Calculated properties

1. PtNiY2C (space group P4/mmm): r2SCAN+rVV10 volume 17.5 Å³/atom
2. InSc2N3 (space group Cmcm): DFT-r2SCAN (remark: without LO-TO splitting) top optical phonon 587 cm-1
3. IrHf (space group Cmmm): rMS-RPBEl density of states within about 0.4 eV of the Fermi level 0.587 states/eV per atom
4. AlAgCl3Br (space group P1): DFT (LDA) volume 25.6 Å³/atom
5. Tl2NaKCl4 (space group P2/m): DFT-r2SCAN density 4.250 g/cm³, mean distance to the nearest neighbour 3.020 Å, lattice constant a 7.521 Å, lattice constant b 4.339 Å, lattice constant c 7.746 Å, β of the conventional cell 108.8 °
6. TaRuNiCu (space group Pmmm), -0.8% biaxial strain in the (001) plane: DFT-HSE06 (remark: without LO-TO splitting) top optical phonon 262 cm-1
7. zinc-blende SiGe (space group F-43m), +3.6% uniaxial strain along [001]: DFT-HSE06 volume 21.8 Å³/atom
8. CoIr2NiSi2 (space group I-4): DFT-r2SCAN density of states within about 0.4 eV of the Fermi level 0.720 states/eV per atom, highest zone-centre vibration of the computed cell 464.8 cm⁻¹, energy of mixing from Ir3NiSi2 and Co3NiSi2 in the P-4m2 structure 19.89 meV/atom